## As$_3$Ga$_7$InP$_5$ (space group Pm), neutral vacant Ga site (site 6 of 7), supercell size: 32 atoms, reference: pure elements
r²SCAN+D4 results
formation energy: 4.56 eV

## Mg$_2$OS (space group Pmmn), P at the S position, on 1 of 8 sublattice sites
HSE results
lattice constant a: 3.487 Å
lattice constant b: 4.028 Å
lattice constant c: 7.911 Å
mean distance from the doped site to its 7 nearest neighbours: 2.710 Å
change in volume per atom: 0.582 %

## Al$_3$BaCu$_6$Eu$_2$ (space group C2/m)
PET-OMat-S (machine-learned potential) results
volume: 21.0 Å³ per atom

## Co$_2$LaPt$_2$Si (space group Cmmm)
PBEsol+SOC results
calculated band gap: 0.00 eV

## CuNi$_3$ (space group Imm2)
PET-OMat-S (machine-learned potential) results
volume: 11.0 Å³ per atom

## AlCo$_4$W (space group P$\bar{3}$m1), Mn at the Co position (site 2 of 3), on 1 of 24 sublattice sites
PBEsol+DMFT results
largest lasting moment of a d shell in the paramagnet: 0.665 μB
largest instantaneous moment of a d shell: 2.093 μB

## RbSnSe2S (space group P-1), Te substituting for S, 25% Te
RS-DDH results
calculated widest gap near the Fermi level: 2.530 eV
calculated gap between filled and empty levels: 2.530 eV

## PbTe$_2$Zn (space group P3m1), 2D form, thickness of 2 layers
HSE06+D3 results
calculated smallest direct gap: 1.687 eV
hole mass (harmonic mean over directions): 0.806 m_e

## MgNiO3 (space group Pnma), (100) surface, 7.7 Å film
SevenNet-0 (machine-learned potential) results
surface energy: 0.86 J/m²

## Y3MnAl3Si2 (space group P-62m), (10-10) surface, 17.7 Å film
HSE results
remark: not the ground state
net magnetic moment: 0.36 μB per atom

## (110) Cu$_4$Rh$_3$ surface (space group I4/mmm), 7.5 Å thick layer
r²SCAN results
mean distance to the nearest neighbour: 2.494 Å
distance between the film's outermost nuclei: 5.596 Å
shortest distance between two atoms: 2.440 Å

## Ca2AlBiO6 (space group P21/c), (010) surface, 8.4 Å film
r²SCAN+D3(BJ)-ATM results
ionization potential: 6.06 eV

## Cs2TlSb (space group P21/m), In substituting for Tl, 25% In
HSE results
calculated widest gap near the Fermi level: 0.826 eV
calculated gap between filled and empty levels: 0.826 eV

## In$_2$Se$_6$Zn$_3$ (space group R3), Sb at the Se position (site 1 of 4), on 1 of 18 sublattice sites
GGA-PBEsol results
calculated widest gap near the Fermi level: 0.381 eV
calculated gap between filled and empty levels: 0.000 eV

## ZrIrGa2 (space group Cmcm)
GGA-PBEsol results
lowest optical phonon at the zone centre (negative if imaginary): 93.02 cm⁻¹

## (001) PtRuTa$_2$ surface (space group C2/m), 9.7 Å thick layer
PET-OMat-S (machine-learned potential) results
surface energy: 2.13 J/m²

## AgAu$_2$Ca$_4$Pd (space group R$\bar{3}$m), neutral vacant Pd site, 32-atom host supercell
HSE results
density of states within about 0.4 eV of the Fermi level: 0.496 states/eV per atom

## SrGe2As2 (space group R-3m), sheet, 1 layer
r²SCAN+rVV10 results
electron affinity: 3.69 eV

## L12 Co$_3$V, Pb at the vanadium position, on 1 of 8 sublattice sites
r²SCAN results
lattice constant a: 3.509 Å
mean distance from the doped site to its 12 nearest neighbours: 2.582 Å
change in volume per atom: 2.891 %

## MnRhTe (space group F-43m)
r²SCAN results
density of states within about 0.2 eV of the Fermi level: 0.390 states/eV per atom
mean Fermi velocity: 5.949 10⁵ m/s
spin polarisation near the Fermi level: 67.39 %
largest spin moment on one atom: 4.006 μB

## HfV3In2C2 (space group P3m1), (11-20) surface, 4.6 Å film
r²SCAN+rVV10 results
surface energy: 2.29 J/m²

## Br$_2$OV (space group Immm), 2D form, 1L
r²SCAN+D3(BJ) results
largest spin moment on one atom: 0.907 μB

## Sr2ZnNBi (space group P21/m), Se substituting for Bi, 1 in 6
HSE results
calculated widest gap near the Fermi level: 0.537 eV
calculated gap between filled and empty levels: 0.000 eV

## Al$_2$C$_4$Mo$_3$Nb$_3$ (space group P3m1), neutral vacant Al site (next to 6 Al and 6 Mo), supercell size: 48 atoms, reference: pure elements
HSE results
remark: doubtful: it includes the strain energy of another functional's geometry
formation energy: 1.80 eV

## perovskite GaLuO$_3$ (space group Pnma)
HSE results
lattice constant a: 5.498 Å
lattice constant b: 7.504 Å
lattice constant c: 5.187 Å
density: 9.084 g/cm³
mean distance to the nearest neighbour: 2.017 Å
shortest distance between two atoms: 1.971 Å
measured: GaLuO3 (phase not stated): density 8.8 g/cm³

## Sb$_2$TaTi$_5$ (space group P$\bar{4}$m2)
r²SCAN results
lattice constant a: 5.202 Å
lattice constant c: 5.250 Å
density: 7.758 g/cm³
mean distance to the nearest neighbour: 2.670 Å
mean distance from Ta to its 14 nearest neighbours: 3.022 Å

## defect chalcopyrite HgGa2S4 (space group I-4), neutral H interstitial, 35-atom cell, from the pure elements
r²SCAN results
formation energy: 1.58 eV

## Ag$_2$F$_6$Ti (space group P$\bar{3}$1m)
r²SCAN results
lattice constant a: 5.490 Å
lattice constant c: 4.969 Å

## IrCu8 (space group I4/mmm), neutral C interstitial, 27-atom cell, Ir-rich
r²SCAN results
formation energy: 0.79 eV

## (11-20)-oriented rhombohedral Sr2AgO2Br surface (space group R-3m, no. 166), slab thickness = 8.0 Å
HSE12s results
ionization potential: 4.97 eV

## MnS$_2$Zr$_6$ (space group P31m)
GGA-PBEsol results
lattice constant a: 7.283 Å
lattice constant c: 3.475 Å

## Ca$_2$F$_8$Rh (space group C2/m)
HSE results
volume: 13.6 Å³ per atom